Computed values

Crystal & System & Method & Remark & Result \\
\hline
Hf$_{0.5}$Zr$_{0.5}$O$_{2}$:Lu (Pca2₁, 12.5% cation-site substitution, 3.12% of O sites vacant for charge balance) & stress-free, one quasi-random Hf14Zr14Lu4O62 cell & r2SCAN+rVV10 & - & theoretical density 8.358 g/cm^3; effective IR-active phonon frequency 286 1/cm \\
amorphous solid Ta$_{48}$Al$_{12}$C$_{40}$ & melt-quenched & GGA-PBEsol & some light atoms bonded to each other; one sample is partly crystalline; a learned potential made the glass & mass density ρ 12.2 g/cm^3 \\
(Zn, Hf)-codoped w-AlN with Zn on 16.7% and Hf on 16.7% of cation sites & stress-free, one quasi-random Al32Zn8Hf8N48 cell & r2SCAN+rVV10 & - & theoretical density 5.337 g/cm^3; effective polar-mode frequency perpendicular to the c-axis 592 1/cm; effective polar-mode frequency along the c-axis 480 1/cm \\
Zr-doped polar orthorhombic (Pca2_1) HfO$_{2}$ with Zr on 50% of cation sites, the dopants filling adjacent cation planes normal to the polar phase's c axis in turn & stress-free, Hf16Zr16O64 cell & r2SCAN+rVV10 & - & theoretical density 8.272 g/cm^3; effective IR-active phonon frequency 310 1/cm \\
P42/nmc-phase Hf$_{0.25}$Zr$_{0.75}$O$_{2}$ whose cation sites are 6.25% Ba and whose O sites are 3.12% vacant, the vacancies compensating the dopant & stress-free, one quasi-random Zr23Hf7Ba2O62 cell & r2SCAN+rVV10 & the tetragonal cell is distorted, and is tetragonal only on average & theoretical density 6.996 g/cm^3; effective IR-active phonon frequency 236 1/cm \\
amorphous solid Ta$_{2}$Si & melt-quenched & GGA-PBEsol & a learned potential made the glass & mass density ρ 13.2 g/cm^3; volume change from the I4/mcm crystal with as many atoms (uncertain by 0.5 points or more) 3.7 % \\
tetragonal (P42/nmc) Hf$_{0.5}$Zr$_{0.5}$O$_{2}$ co-doped with La on 12.5% and Si on 6.25% of the cation sites, with compensating vacancies on 3.12% of the O sites & stress-free, one quasi-random Hf13Zr13La4Si2O62 cell & r2SCAN+rVV10 & the tetragonal cell is distorted, and is tetragonal only on average & theoretical density 7.670 g/cm^3; effective IR-active phonon frequency 268 1/cm \\
(Be, Sn)-codoped w-AlN with Be on 4.17% and Sn on 4.17% of cation sites & stress-free, one quasi-random Al44Be2Sn2N48 cell & r2SCAN+rVV10 & - & theoretical density 3.505 g/cm^3; effective polar-mode frequency perpendicular to the c-axis 657 1/cm; effective polar-mode frequency along the c-axis 608 1/cm \\
solid Sb4O6 (SMILES [O]1[Sb]2[O][Sb]3[O][Sb]1[O][Sb]([O]2)[O]3) & molecular crystal, space group Fd-3m, 2 formula units per primitive cell & rev-vdW-DF2 & - & crystal density 5.595 g/cm^3; lattice constant 11.145 Å; lowest zone-center optical phonon frequency 55 1/cm \\
(Mg, Sn)-codoped w-AlN with Mg on 4.17% and Sn on 4.17% of cation sites & stress-free, one quasi-random Al44Mg2Sn2N48 cell & r2SCAN+rVV10 & - & theoretical density 3.494 g/cm^3; effective polar-mode frequency perpendicular to the c-axis 661 1/cm; effective polar-mode frequency along the c-axis 604 1/cm \\
wurtzite-structure Al$_{0.75}$Sc$_{0.25}$N with 12.5% of its cation sites occupied by Y & stress-free, one quasi-random Al30Sc12Y6N48 cell & r2SCAN+rVV10 & - & theoretical density 3.679 g/cm^3; effective polar-mode frequency perpendicular to the c-axis 576 1/cm; effective polar-mode frequency along the c-axis 454 1/cm \\
wurtzite-structure GaN with 16.7% of its cation sites occupied by Y & (0001) film at -2% biaxial strain, one quasi-random Ga40Y8N48 cell & r2SCAN+rVV10 & - & theoretical density 6.036 g/cm^3; effective polar-mode frequency perpendicular to the c-axis 534 1/cm; effective polar-mode frequency along the c-axis 491 1/cm \\
solid C6H20N4Si (SMILES CN(C)N[Si](C)(C)NN(C)C) & molecular crystal, space group P-1, 2 formula units per primitive cell & rev-vdW-DF2 & - & crystal density 1.099 g/cm^3; lowest zone-center optical phonon frequency 29 1/cm \\
tetragonal (P42/nmc) HfO2 with Sc on 6.25% of the cation sites and Nb on 6.25% of the cation sites & stress-free, one quasi-random Hf28Sc2Nb2O64 cell & r2SCAN+rVV10 & the tetragonal cell is distorted, and is tetragonal only on average & theoretical density 9.892 g/cm^3 \\
wurtzite-structure GaN with 25% of its cation sites occupied by Lu & stress-free, one quasi-random Ga36Lu12N48 cell & r2SCAN+rVV10 & - & theoretical density 7.340 g/cm^3; effective polar-mode frequency perpendicular to the c-axis 521 1/cm; effective polar-mode frequency along the c-axis 462 1/cm \\
P42/nmc-phase ZrO$_{2}$ whose cation sites are 3.12% Sr and whose O sites are 1.56% vacant, the vacancies compensating the dopant & clamped to the polar phase's (111) plane at -2% biaxial strain, in its own lowest orientation, one quasi-random Zr31SrO63 cell & r2SCAN+rVV10 & - & theoretical density 6.033 g/cm^3; effective IR-active phonon frequency 219 1/cm \\